reaction Ni(iPr-dad)2* → Ni(CH3CH(CH3)NCHCHNC(CH3)CH3)(iPr-dad)* + H* on Ni/Si-terminated NiSi(111) precovered with 7.8 Ni per nm², 1.54 nm² cell, iPr-dad: 1,4-diisopropyl-1,4-diazabutadiene; harmonic transition-state theory on rev-vdW-DF2 (remark: this method missed its lab check on clean surfaces' barriers; the barrier may be too high, as the path starts above the reactants' lowest state; may be too fast, as any rise to the separated fragments isn't counted); log10 of the forward rate coefficient in s⁻¹ at 200 °C: 2.7; log10 of the forward rate coefficient in s⁻¹ at 300 °C: 4.5; log10 of the forward rate coefficient in s⁻¹ at 400 °C: 5.9; log10 of the reactive sticking coefficient at 300 °C: 0.0
reaction Mo(cyclo[C(CHCH3)CHCHCHCHCH])(PhEt)* → Mo(PhEt)* + cyclo[C(CHCH3)CHCHCHCHCH]* on Mo(111), PhEt: ethylbenzene; harmonic transition-state theory on optB88-vdW//rev-vdW-DF2 (remark: the same calculation in rev-vdW-DF2 missed its lab check on barriers; an adsorbate's ring lies on the surface, and has nearly left its metal; the barrier may be too low, as DFT didn't follow the whole path); log10 of the forward rate coefficient in s⁻¹ at 200 °C: 8.2; log10 of the forward rate coefficient in s⁻¹ at 300 °C: 9.0; log10 of the forward rate coefficient in s⁻¹ at 400 °C: 9.5
the reaction acac* → CH3CCHC(CH3)O* + O* on Al/Ru-terminated RuAl(110), acac: acetylacetonate; harmonic transition-state theory on r²SCAN+rVV10//rev-vdW-DF2 (remark: the same calculation in rev-vdW-DF2 missed its lab check on barriers; the slab's lower magnetic state isn't used); log10 of the forward rate coefficient in s⁻¹ at 200 °C: 7.5; log10 of the forward rate coefficient in s⁻¹ at 300 °C: 8.5; log10 of the forward rate coefficient in s⁻¹ at 400 °C: 9.2; log10 of the backward rate constant in site⁻¹ s⁻¹ at 300 °C and unit coverages: 1.2
reaction AlH(CH3)2* → AlH(CH3)* + CH3* on Al/Cu-terminated θ-CuAl2(101); harmonic transition-state theory on rev-vdW-DF2 (remark: this method missed its lab check on barriers; it probably has a faster way to split); log10 of the forward rate coefficient in s⁻¹ at 200 °C: 9.3; log10 of the forward rate coefficient in s⁻¹ at 300 °C: 9.8; log10 of the forward rate coefficient in s⁻¹ at 400 °C: 10.1; log10 of the backward rate constant in site⁻¹ s⁻¹ at 300 °C and unit coverages: 9.1; log10 of the reactive sticking coefficient at 300 °C: 0.0
reaction Si3H8* + Cl* → SiH3SiH2SiH2* + HCl* on Co/Si-terminated CoSi(100) precovered with 8.5 Cl per nm², surface cell area 1.17 nm²; harmonic transition-state theory on rev-vdW-DF2 (remark: this method missed its lab check on clean surfaces' barriers; the surface itself rearranges; it may split as it lands; the layer rearranges into a higher form than its reference, and a lower one may exist; the barrier may be too high, as the path starts above the reactants' lowest state); log10 of the site-normalized forward rate constant in s⁻¹ at unit coverages, 200 °C: -8.9; log10 of the site-normalized forward rate constant in s⁻¹ at unit coverages, 300 °C: -5.4; log10 of the site-normalized forward rate constant in s⁻¹ at unit coverages, 400 °C: -3.0
CC(O)CHC(O)O* → OC(O)CHCO* + C* on Rh(100); harmonic transition-state theory on RPBE//rev-vdW-DF2; log10 of the forward rate coefficient in s⁻¹ at 200 °C: 3.2; log10 of the forward rate coefficient in s⁻¹ at 300 °C: 5.0; log10 of the forward rate coefficient in s⁻¹ at 400 °C: 6.3; log10 of the backward rate constant in site⁻¹ s⁻¹ at 300 °C and unit coverages: -0.2
the reaction Ir(EtCp)(cod)* → Ir(cod)* + (EtCp)* on Ir(211) precovered with 7.7 CO per nm², 1.82 nm² cell, cod: 1,5-cyclooctadiene; harmonic transition-state theory on optB88-vdW//rev-vdW-DF2 (remark: the same calculation in rev-vdW-DF2 missed its lab check on clean surfaces' barriers; DFT didn't follow the whole path; may be too fast, as any rise to the separated fragments isn't counted); log10 of the forward rate coefficient in s⁻¹ at 200 °C: 2.9; log10 of the forward rate coefficient in s⁻¹ at 300 °C: 4.7; log10 of the forward rate coefficient in s⁻¹ at 400 °C: 5.9
the reaction I2* → 2 I* on Al-terminated D023-ZrAl3(110); harmonic transition-state theory on RPBE//rev-vdW-DF2 (remark: no saddle was found on the path); log10 of the forward rate coefficient in s⁻¹ at 200 °C: 12.9; log10 of the forward rate coefficient in s⁻¹ at 300 °C: 13.0; log10 of the forward rate coefficient in s⁻¹ at 400 °C: 13.1; log10 of the backward rate constant in site⁻¹ s⁻¹ at 300 °C and unit coverages: -7.0; log10 of the reactive sticking coefficient at 300 °C: 0.0
reaction RuCp2* + H* → Ru(Cp)* + CpH* on Ru(10-15) precovered with 11.8 H per nm², surface cell area 1.69 nm²; harmonic transition-state theory on rev-vdW-DF2 (remark: this method missed its lab check on clean surfaces' barriers; an adsorbate's ring lies on the surface, and has nearly left its metal; the barrier may be far too high, as the path may not begin at the reactant's lowest pose; the barrier may be too low, as DFT didn't follow the whole path; DFT didn't follow the whole path; may be too fast, as any rise to the separated fragments isn't counted); log10 of the site-normalized forward rate constant in s⁻¹ at unit coverages, 200 °C: -3.7; log10 of the site-normalized forward rate constant in s⁻¹ at unit coverages, 300 °C: -0.6; log10 of the site-normalized forward rate constant in s⁻¹ at unit coverages, 400 °C: 1.6
surface reaction SiHBr3* → SiHBr2* + Br* over ZrSi2(021), Si-terminated, axes c < a < b; harmonic transition-state theory on rev-vdW-DF2 (remark: this method missed its lab check on barriers; the saddle is mainly another motion than the bond's breaking); log10 of the forward rate coefficient in s⁻¹ at 200 °C: 11.1; log10 of the forward rate coefficient in s⁻¹ at 300 °C: 11.4; log10 of the forward rate coefficient in s⁻¹ at 400 °C: 11.5; log10 of the backward rate constant in site⁻¹ s⁻¹ at 300 °C and unit coverages: -3.7; log10 of the reactive sticking coefficient at 300 °C: -1.3
Ta(CO)2* → Ta(CO)* + CO* on the N-terminated ε-TaN(10-11) surface; harmonic transition-state theory on RPBE//rev-vdW-DF2; log10 of the forward rate coefficient in s⁻¹ at 200 °C: 2.9; log10 of the forward rate coefficient in s⁻¹ at 300 °C: 4.7; log10 of the forward rate coefficient in s⁻¹ at 400 °C: 6.0
dissociation of adsorbed Al(CH3)I into adsorbed Al(CH3) and I on Cu(111); harmonic transition-state theory on r²SCAN+rVV10//rev-vdW-DF2 (remark: the same calculation in rev-vdW-DF2 missed its lab check on barriers; a bond is so stretched that an adsorbate may be little more than its pieces); log10 of the forward rate coefficient in s⁻¹ at 200 °C: 11.5; log10 of the forward rate coefficient in s⁻¹ at 300 °C: 11.7; log10 of the forward rate coefficient in s⁻¹ at 400 °C: 11.8
the reaction Hf(CH3O)(CH3)* → Hf(CH3O)* + CH3* on Si-terminated HfSi(210) (axes b < c < a); harmonic transition-state theory on RPBE//rev-vdW-DF2; log10 of the forward rate coefficient in s⁻¹ at 200 °C: -3.9; log10 of the forward rate coefficient in s⁻¹ at 300 °C: -1.0; log10 of the forward rate coefficient in s⁻¹ at 400 °C: 1.0; log10 of the backward rate constant in site⁻¹ s⁻¹ at 300 °C and unit coverages: 10.6
elementary step CH2CHCHCH2* → CH2CHCHCH* + H* at the Hf/N-terminated (100) surface of HfN; harmonic transition-state theory on optB88-vdW//rev-vdW-DF2 (remark: the same calculation in rev-vdW-DF2 missed its lab check on barriers); log10 of the forward rate coefficient in s⁻¹ at 200 °C: -3.6; log10 of the forward rate coefficient in s⁻¹ at 300 °C: -0.7; log10 of the forward rate coefficient in s⁻¹ at 400 °C: 1.4; log10 of the backward rate constant in site⁻¹ s⁻¹ at 300 °C and unit coverages: 4.3; log10 of the reactive sticking coefficient at 300 °C: 0.0
Al–H bond cleavage in adsorbed AlH on Pt(111), leaving Al* and H*; harmonic transition-state theory on r²SCAN+rVV10//rev-vdW-DF2 (remark: the same calculation in rev-vdW-DF2 missed its lab check on barriers; no saddle, as the path falls straight to the products); log10 of the forward rate coefficient in s⁻¹ at 200 °C: 11.3; log10 of the forward rate coefficient in s⁻¹ at 300 °C: 11.7; log10 of the forward rate coefficient in s⁻¹ at 400 °C: 12.0; log10 of the backward rate constant in site⁻¹ s⁻¹ at 300 °C and unit coverages: 11.0
the reaction HCN* → CH* + N* on Al-terminated NiAl(100); harmonic transition-state theory on optB88-vdW//rev-vdW-DF2 (remark: the same calculation in rev-vdW-DF2 missed its lab check on barriers); log10 of the forward rate coefficient in s⁻¹ at 200 °C: -0.4; log10 of the forward rate coefficient in s⁻¹ at 300 °C: 2.0; log10 of the forward rate coefficient in s⁻¹ at 400 °C: 3.7; log10 of the backward rate constant in site⁻¹ s⁻¹ at 300 °C and unit coverages: -5.9; log10 of the reactive sticking coefficient at 300 °C: 0.0
the reaction AlH(CH3)I* → AlHI* + CH3* on Al/Cu-terminated η2-CuAl(001) (axes b < c < a); harmonic transition-state theory on r²SCAN+rVV10//rev-vdW-DF2 (remark: the same calculation in rev-vdW-DF2 missed its lab check on barriers); log10 of the forward rate coefficient in s⁻¹ at 200 °C: 2.6; log10 of the forward rate coefficient in s⁻¹ at 300 °C: 4.3; log10 of the forward rate coefficient in s⁻¹ at 400 °C: 5.5; log10 of the backward rate constant in site⁻¹ s⁻¹ at 300 °C and unit coverages: 5.7; log10 of the reactive sticking coefficient at 300 °C: 0.0
the reaction SiHN(C(CH3)(NCH(CH3)2))(CH(CH3)2)* → iPr-amd* + SiH* on Co/Si-terminated CoSi2(110), iPr-amd: N,N'-diisopropylacetamidinate; harmonic transition-state theory on rev-vdW-DF2 (remark: this method missed its lab check on barriers; the barrier may be too low, as DFT didn't follow the whole path); log10 of the forward rate coefficient in s⁻¹ at 200 °C: 7.6; log10 of the forward rate coefficient in s⁻¹ at 300 °C: 8.7; log10 of the forward rate coefficient in s⁻¹ at 400 °C: 9.4; log10 of the backward rate constant in site⁻¹ s⁻¹ at 300 °C and unit coverages: 3.0
splitting of surface-bound SiH3Cl into adsorbed SiH3 and one chlorine adatom on the silicon-terminated (10-12) face of TaSi2 precovered with 6.5 iodine atoms per square nanometer, surface cell area 1.53 nm²; harmonic transition-state theory on rev-vdW-DF2 (remark: this method missed its lab check on clean surfaces' barriers; the surface itself rearranges; an adsorbed state may be short-lived; the barrier may be far too high, as the path may not begin at the reactant's lowest pose; the search may have missed a lower arrangement of the layer); log10 of the forward rate coefficient in s⁻¹ at 200 °C: -7.7; log10 of the forward rate coefficient in s⁻¹ at 300 °C: -4.6; log10 of the forward rate coefficient in s⁻¹ at 400 °C: -2.4
reaction TiCpCl3* → Ti(cyclo[CCHCHCHCH])Cl3* + H* on Al-terminated γ-TiAl(110) precovered with 3.7 CH3CH(CH2)CH3 per nm², surface cell area 1.37 nm²; harmonic transition-state theory on r²SCAN+rVV10//rev-vdW-DF2 (remark: the same calculation in rev-vdW-DF2 missed its lab check on clean surfaces' barriers; the surface itself rearranges; the energy of spin polarization is rev-vdW-DF2's; the layer rearranges into a higher form than its reference, and a lower one may exist; may include a further rebuilding of the surface; the slab's lower magnetic state isn't used; may be too fast, as any rise to the separated fragments isn't counted); log10 of the forward rate coefficient in s⁻¹ at 200 °C: -6.3; log10 of the forward rate coefficient in s⁻¹ at 300 °C: -3.1; log10 of the forward rate coefficient in s⁻¹ at 400 °C: -0.9; log10(reaction probability per collision from the gas) at 300 °C, site blocking by the layer ignored: -16.0
splitting of surface-bound SiF2I2 into surface-bound SiFI2 and one fluorine adatom on the molybdenum/silicon-terminated (110) face of tetragonal MoSi2; harmonic transition-state theory on rev-vdW-DF2 (remark: this method missed its lab check on barriers; the barrier may be too low, as DFT didn't follow the whole path); log10 of the forward rate coefficient in s⁻¹ at 200 °C: 4.6; log10 of the forward rate coefficient in s⁻¹ at 300 °C: 6.0; log10 of the forward rate coefficient in s⁻¹ at 400 °C: 7.0; log10 of the backward rate constant in site⁻¹ s⁻¹ at 300 °C and unit coverages: 2.3; log10 of the reactive sticking coefficient at 300 °C: 0.0
reaction Ti(cyclo[CCHCHCHCHCH])* → Ti* + cyclo[CCHCHCHCHCH]* on Si/Ti-terminated C54-TiSi2(131) (axes a < b < c); harmonic transition-state theory on optB88-vdW//rev-vdW-DF2 (remark: the same calculation in rev-vdW-DF2 missed its lab check on barriers); log10 of the forward rate coefficient in s⁻¹ at 200 °C: -3.4; log10 of the forward rate coefficient in s⁻¹ at 300 °C: -0.5; log10 of the forward rate coefficient in s⁻¹ at 400 °C: 1.6; log10 of the backward rate constant in site⁻¹ s⁻¹ at 300 °C and unit coverages: 6.0
formation of CH2* and N* from adsorbed CH2N on (010)-oriented ScSi with Sc/Si surface termination (Miller indices for c < a < b); harmonic transition-state theory on rev-vdW-DF2 (remark: this method missed its lab check on barriers); log10 of the forward rate coefficient in s⁻¹ at 200 °C: 1.0; log10 of the forward rate coefficient in s⁻¹ at 300 °C: 3.0; log10 of the forward rate coefficient in s⁻¹ at 400 °C: 4.4; log10 of the backward rate constant in site⁻¹ s⁻¹ at 300 °C and unit coverages: 3.9
reaction Pt(CH3)2(CO)2* → Pt(CH3)(CO)2* + CH3* on Si-terminated PtSi(011) (axes b < a < c) precovered with 5.7 I per nm², surface cell area 1.58 nm²; harmonic transition-state theory on r²SCAN+rVV10//rev-vdW-DF2 (remark: the same calculation in rev-vdW-DF2 missed its lab check on clean surfaces' barriers; the surface itself rearranges; the layer rearranges into a higher form than its reference, and a lower one may exist; may be too fast, as any rise to the separated fragments isn't counted); log10 of the forward rate coefficient in s⁻¹ at 200 °C: -7.5; log10 of the forward rate coefficient in s⁻¹ at 300 °C: -4.2; log10 of the forward rate coefficient in s⁻¹ at 400 °C: -1.9; log10(reaction probability per collision from the gas) at 300 °C, site blocking by the layer ignored: -17.1